formula, symmetry, system, functional, remark, result
OOH* on Mo(110) at an EtCp precoverage of 2.3 nm⁻², -, 1.75 nm² cell, RPBE//rev-vdW-DF2, "the same calculation in rev-vdW-DF2 missed its lab check on clean surfaces; includes a transfer of charge that depends on the cell, and is probably overstated; an adsorbed state may be short-lived; only a state on top of the layer, and a chemisorbed one may have been missed", formation energy (against H2O(g) and H2(g)) 4.67 eV
wurtzite cadmium(II) selenide, P63mc, "I incorporated on the Se sublattice, with the pure elements as reservoirs", HSE, not checked against measurements, formation energy with Fermi level in mid gap 0.08 eV; most stable charge with Fermi level in mid gap 1 e; formation energy with Fermi level at valence band top (charge +1) -0.71 eV
reaction H2* + Cl* → HCl* + H* on Ru/Si-terminated CsCl-type RuSi(110) precovered with 8.2 Cl per nm², -, 0.97 nm² cell, optB88-vdW//rev-vdW-DF2, "the same calculation in rev-vdW-DF2 missed its lab check on clean surfaces' barriers; the surface itself rearranges; the layer rearranges into a lower form than its reference; the layer has a lower arrangement that the search missed; the layer rearranges into a higher form than its reference, and a lower one may exist; the search may have missed a lower arrangement of the layer", reverse activation barrier from the separately adsorbed products 0.87 eV
non-crystalline SiOCN with 11 atom % H (represented by Si40O40N18C10H14), -, "reaction Si-C + H2S → Si-SH + H-C of one molecule with one Si-C bond, at one 1.88 Å bond picked as typical, with the attacked Si bonded to 2 O, 1 N and 1 C, and the leaving C to 4 Si at angles of 105°, 111° and 122° to the bond, with the molecule beside it, before it reacts", r2SCAN+rVV10, the glass is a bond-switching model, Bader charge of the attacked Si 3.06 e; Bader charge of the leaving C -2.73 e; Bader charge of the molecule's S 0.09 e; Bader charge of the transferred H -0.03 e
amorphous Si3N4 with 4.3 F and 4.3 NH per nm², -, "etch step (*N)2(*NH)SiF + HF(g) → (*N)2SiF2···*NH2 (HF adding across the Si-N back bond (to *NH)), at the Si that starts bonded to F at 1.59, N at 1.69, N at 1.80 and N at 1.84 Å, 1.16 nm² cell", transition-state theory on rev-vdW-DF2//r2SCAN+rVV10, "r2SCAN+rVV10 missed its lab check on barriers; its edge-sharing tetrahedra may be unusually reactive; one patch of a glass that a learned potential made; one site of one small amorphous model; the surface is metastable, as it has a lower form", "log10 of the rate of crossing the barrier in s⁻¹ (from the gas at 1 Torr, per free site, 25 °C) -17.4; log10 of the rate of crossing the barrier in s⁻¹ (from the gas at 1 Torr, per free site, 250 °C) -8.9; log10 of the rate of crossing the barrier in s⁻¹ (from the gas at 1 Torr, per free site, 600 °C) -4.4; log10 of the rate constant of crossing the barrier in s⁻¹ (from the adsorbed state, 25 °C) -15.0; log10 of the rate constant of crossing the barrier in s⁻¹ (from the adsorbed state, 250 °C) -3.5; log10 of the rate constant of crossing the barrier in s⁻¹ (from the adsorbed state, 600 °C) 2.7"
bare RuAl(110), -, "surface Ru atom (bonded to 6 Al and 4 Ru, and to Ru of the adsorbate; 0.1 Å above the adsorbate-free surface's top heavy atom; Ru-Al 2.53 to 2.63 Å, Ru-Ru 2.98 to 3.10 Å, Ru-adsorbate Ru 3.02 Å) beside intact adsorbed (benzene)(1,3-cyclohexadiene)ruthenium, coverage 1.00 per nm²", r2SCAN ΔSCF on r2SCAN+rVV10 geometries, "its lab check passed, but had no case like this; partly dissociated, with a bond stretched by over 18%; its calibration, in a metal, may not carry over; at best metastable, as a reacted form is lower", "core-level Ru 3d5/2 binding energy (from the Fermi level, calibrated to one measured line) 278.66 eV"
"indium gallium oxide (amorphous, 2 In per 1 Ga)", -, "O atom (bonded to 2 In and 2 Ga; 3.40 Å from the defect) at an O vacancy (charge 0; the missing O was bonded to 2 In and 1 Ga; nearest metals Ga at 1.6 Å, In at 2.0 Å, In at 2.6 Å, In at 3.1 Å and In at 3.4 Å)", r²SCAN, not checked against measurements; a learned potential made the glass; with the core hole its sign may differ, initial-state O 1s binding-energy shift (relative to its element's mean in the defect-free film) 0.67 eV; initial-state O 1s binding-energy shift (relative to the same atom without the defect) 0.20 eV
carborundum, F-43m, "In_Si substitutional defect at a 90° Shockley partial with C core, Burgers vector 1/6⟨112⟩, line along ⟨110⟩, glide plane (111), core structure: glide set, with the double-period reconstruction, one defect per 12.3 Å of line", HSE06 on r2SCAN geometries, the same calculation in r2SCAN missed its lab check in Si, "binding energy to the dislocation (positive if they attract, charge -1) 1.17 eV; binding energy to the dislocation (positive if they attract, charge 0) 1.45 eV"
niobium subnitride, P-31m, "vacancy-assisted Y migration, on Nb's site, paired with a vacancy of Nb", r²SCAN, -, Bader charge of Y (at the transition state) 1.52 e; magnetic moment of Y (at the transition state) 0 μB; relaxation volume (at the transition state) 6.1 Å³; shortest Y-N distance (at the transition state) 2.28 Å
gallium mononitride, -, "complex formed by Be incorporated on the Ga sublattice and S incorporated on the N sublattice, charge 0, atom: S with 1 Be at 2.14 Å and 3 Ga at 2.24 to 2.25 Å, part of the defect", r²SCAN, -, Bader charge of S (ground state) -1.10 e
a single Co adatom on Ag(110), -, -, r2SCAN+rVV10, -, distance to the nearest Ag atom (at the easiest hop's saddle) 2.52 Å; height above the clean surface's outermost atom (at the easiest hop's saddle) 0.94 Å; Bader charge (at the easiest hop's saddle) 0.22 e; magnitude of its Hirshfeld spin moment (at the easiest hop's saddle) 2.11 μB
reactant complex of the gas-phase ligand exchange TaCp(CO)4 + AlH3 → TaH(CO)4 + AlH2Cp, -, singlet, ωB97X-D3(BJ), -, Ta-C distance (bond that the reaction breaks) 2.38 Å; Ta-C Mayer bond order (bond that the reaction breaks) 1.98; Al-H distance (bond that the reaction breaks) 1.60 Å; Al-H Mayer bond order (bond that the reaction breaks) 0.94; Ta-H distance (bond that the reaction forms) 4.32 Å; Ta-H Mayer bond order (bond that the reaction forms) 0.00
surface step CoH(PF3)4* + H* → Co(PF3)4* + H2* on the Co/Si-terminated (110) face of CoSi2, -, -, RPBE//rev-vdW-DF2, this method puts whole depositions too far uphill, reaction energy (each species adsorbed separately) 0.90 eV
amorphous Al2SiO5, -, "reaction Al-O + HBr → Al-Br + H-O of one molecule with one Al-O bond, at the bond with the lowest transition state found", r2SCAN on r2SCAN+rVV10 geometries, "barely checked against measurements; a learned potential made the glass; probably about 0.2 eV too low, to judge by coupled cluster on molecules; the search is unsure in glasses with a metal; the molecule may have easier ways to react", activation barrier (from the molecule's lowest state beside the bond) 0.41 eV
reaction NiH(tmeda)Cl* + H* → Ni(tmeda)Cl* + H2* on Al-terminated Ni2Al3(10-11), -, tmeda: tetramethylethylenediamine, r2SCAN+rVV10//rev-vdW-DF2, the same calculation in rev-vdW-DF2 missed its lab check, activation barrier from the separately adsorbed reactants 1.52 eV
amorphous In-Ga-Zn-O (In:Ga:Zn = 3:1:1), -, "O atom (bonded to 2 In and 1 Zn; 2.79 Å from the defect) at an O vacancy holding one H (charge -1; as H on metal; the missing O was bonded to 3 In and 1 Ga; nearest metals Ga at 1.6 Å, In at 1.8 Å, In at 2.3 Å, In at 2.7 Å and In at 3.4 Å)", r²SCAN, "such values missed their lab check; a learned potential made the glass; metals trap two of the electrons, and in HSE06 such forms are almost never as stable as charge +1", quadrupole coupling C_Q of ¹⁷O 5.72 MHz; field-gradient asymmetry η 0.23